formula	symmetry	case	theory	remark	volume [Å³/atom]
PdPt3Ge2Si2	Pm, #6	+0.75% biaxial strain parallel to (010)	PET-MAD-S 1.6 (machine-learned potential)	-	16
Li2H6SeSO10	P1, #1	+0.8% biaxial strain parallel to (010)	r2SCAN+D3(BJ)-ATM	doubtful: this method may have relaxed the cell to another structure than the given one	9